DFT results

At the GAM level, Ba2YZrO6 [C2/m] (biaxial ε∥ = -2.4%, (001) plane) shows a calculated band gap of 0.00 eV. According to r2SCAN, BAl4As4Sb [Imm2] (remark: doubtful) has a hole effective mass mh* harmonically averaged over directions of 0.369 m_0. At the HSE06 level, TaPd [P4/nmm] (under uniaxial strain of +0.8% in the [100] direction) shows a lowest Γ-point phonon frequency excluding acoustic modes (imaginary reported as negative) of 137.3 cm^-1. At the r²SCAN+rVV10 level, ZrMnZn4 [F-43m] shows a calculated band gap of 0.00 eV. According to HSE06, SrSnF6 [Fm-3m] has a calculated band gap of 8.04 eV. At the rMS-RPBEl level, Ba2Ni2Pt [P-3m1] shows a cell volume per atom of 30.4 Å^3/atom. According to r²SCAN+D3(BJ), NaLi3HfS4 [P-43m] has a total (electronic + ionic) dielectric constant of 5.6. At the r²SCAN+D3(BJ)-ATM level, KHI2 [I4/mcm] (biaxial ε∥ = -1.5%, (001) plane) shows an average high-frequency dielectric constant of 3.372, a directionally averaged long-wavelength refractive index of 1.836 and a refractive index difference ne − no of -0.278. According to PET-OMat-S (machine-learned potential), Sc4Al3N7 [R3m] has a G_Hill of 145.6 GPa, an aggregate Young's modulus Y (VRH) of 355.9 GPa, an elastic constant C11 of 429.7 GPa, an elastic constant C12 of 124.6 GPa, an elastic constant C13 of 84.48 GPa and an elastic constant C33 of 474.8 GPa. According to r²SCAN+D3(BJ)-ATM, CdZrZnSn [Pmmm] has an electronic density of states near the Fermi level (within about 0.2 eV) of 0.311 states/eV per atom and an average electron speed at the Fermi level of 7.276 10⁵ m/s. According to HSE06, delafossite CuAlO2 [R-3m] has a calculated band gap of 3.49 eV. At the HSE06 level, B6AlP5As2 [R3m] (remark: doubtful: it includes the strain energy of another functional's geometry) shows a formation energy of -0.26 eV per atom. According to LDA, As4Te4SeS [P2/m] has a bulk modulus B0 of 41 GPa. According to r²SCAN+rVV10, NiAu2Cu [Pmmm] has an electronic density of states near the Fermi level (within about 0.2 eV) of 0.477 states/eV per atom and an average electron speed at the Fermi level of 5.676 10⁵ m/s. According to r2SCAN, BaSrV2O7 [C2] has a ρ of 3.829 g/cc, a mean distance to the closest neighbouring atom of 1.853 Å, a cell length a of 7.829 Å, a b of 9.884 Å, a lattice parameter c of 5.000 Å and a β (conventional cell) of 100.3 degrees. According to PBEsol, Mg2V2O7 [C2/m] (biaxial ε∥ = -1%, (100) plane) (remark: without LO-TO splitting) has an ω_max(Γ) of 920 cm^-1.